Calculated properties

When monoclinic Ge2BiSbTe5 (Cm) is calculated with r²SCAN (remark: doubtful: it includes the strain energy of another functional's geometry), the ΔHf is -0.07 eV per atom. When a sheet of Cr2Br5Cl is calculated with GGA-PBEsol (remark: doubtful), the ionisation energy is 6.19 eV. When a (001)-oriented orthorhombic Cd3SSe2 surface (Immm) (film thickness 11.8 Å) is calculated with HSE, the electron affinity χ is 4.94 eV. We ran revPBE on tetragonal Ba2CaReS6 (I4/m) and found that its calculated band gap is 0.00 eV. We ran r²SCAN on a neutral S-on-Nb antisite defect in orthorhombic NbPS (Immm) (30 atoms per supercell, pure elements as reference) and found that its E_f is 4.68 eV. When rhombohedral molybdenum disulfide is calculated with PBE+D3(BJ), the electron effective mass m* is 0.62 m₀. In the lab, MoS2 (P63/mmc) shows an electron mass of 0.85 m_e (approximate, electron-doped surface layer, density of order 1e13 cm-2, ARPES). We ran GGA-PBE on monoclinic GaAl3As4 (P2/m) and found that its electronic density of states near the Fermi level (within about 0.4 eV) is 0.323 states/eV per atom. When Sn replacing Sb (4-fold site) in monoclinic In3GaAs2Sb2 (Pm) (with 25% tin) is calculated with GGA-PBEsol, the electronic density of states near the Fermi level (within about 0.4 eV) is 0.386 states/eV per atom. When a neutral vacancy on the Ge sublattice in monoclinic GeSi3O8 (P2/m) (72-site supercell) is calculated with GGA-PBE (remark: doubtful: the moment doesn't fit the electron count, so bands are partly filled on this k-mesh), the net μ_spin per cell is 2.596 μB and the maximum atom-resolved spin moment is 0.259 μB. When hexagonal SnC (tin carbide) (P63mc) is calculated with r²SCAN, the lattice parameter along the a axis is 3.568 Å and the lattice constant c is 17.49 Å. We ran GGA-PBEsol on trigonal SnHf2TiO8 (P3m1) and found that its theoretical density is 3.212 g/cm^3, its average nearest-neighbor distance ⟨dNN⟩ is 1.872 Å, its lattice parameter along the a axis is 6.198 Å, its lattice constant c is 10.12 Å, its Hf–neighbour distance averaged over the 4 closest atoms is 1.928 Å and its Ti–neighbour distance averaged over the 4 closest atoms is 1.814 Å. When the (100) surface of SrSnP (P4/nmm) (10.8 Å film) is calculated with r²SCAN (remark: doubtful: the k-mesh, or the interpolation on it, may be too coarse), the electronic density of states near the Fermi level (within about 0.2 eV) is 0.362 states/eV per atom. We ran GGA-PBE on the (001) surface of tetragonal LiNiO2 (lithium nickel oxide) (I41/amd) (film thickness 8.3 Å) and found that its average nearest-neighbor distance ⟨dNN⟩ is 1.934 Å, its z_max − z_min of the slab's atomic positions is 6.804 Å and its minimum interatomic distance is 1.889 Å. When RuNiPtAl3 (C2/m) is calculated with WC (remark: doubtful: it includes the strain energy of another functional's geometry), the enthalpy of mixing ΔH_mix from the Cmmm end members RuNi2Al3 and RuPt2Al3 is 10.42 meV atom⁻¹. We ran LDA on a freestanding sheet of hexagonal NbSSe (P63mc) (2 monolayers) (remark: doubtful) and found that its work function φ is 6.08 eV. When Fe substituting for Cu in WCuAl4 (Cmme) (1 in 6) is calculated with GGA-PBEsol, the electronic density of states near the Fermi level (within about 0.4 eV) is 0.406 states/eV per atom. When orthorhombic Al4As3Sb (Amm2) is calculated with GGA-PBE (remark: doubtful), the average electronic part of the relative permittivity is 10.53 and the direction-averaged n(0) is 3.245. When GeZrO4 (P4/nbm) is calculated with AM05 (remark: doubtful), the hole effective mass mh* harmonically averaged over directions is 2.152 m₀. When tetragonal Ga3AlP4 (I-42m) is calculated with GGA-PBEsol, the theoretical density is 3.704 g/cm^3, the average nearest-neighbor distance ⟨dNN⟩ is 2.357 Å, the lattice parameter along the a axis is 5.445 Å, the lattice constant c is 21.77 Å and the Ga–neighbour distance averaged over the 4 closest atoms is 2.357 Å. We ran GGA-PBEsol on a (100)-oriented orthorhombic CaGa surface (Cmcm) (film thickness 5.9 Å) and found that its electronic density of states near the Fermi level (within about 0.2 eV) is 0.425 states/eV per atom. When Nb replacing W in a sheet of WSeTe (with 25% niobium) is calculated with GGA-PBE, the calculated largest energy gap near the Fermi level is 1.222 eV and the calculated electronic gap between occupied and empty levels is 0.000 eV. We ran optB88-vdW on a (100)-oriented orthorhombic strontium zirconate surface (Pnma) (film thickness 5.8 Å) and found that its calculated band gap is 3.56 eV. When Cl substituting for Se (site 1 of 3) in Hf2Se3Te (P3m1) (1 in 12) is calculated with PBE+D3(BJ), the lattice parameter along the a axis is 3.655 Å, the lattice constant c is 13.08 Å, the average distance from the dopant site to its 3 nearest neighbors is 2.713 Å and the per-atom volume change ΔV/V0 is -0.480 %. We ran optB86b-vdW on a freestanding sheet of Nb2STe3 (remark: doubtful) and found that its work function φ is 5.12 eV.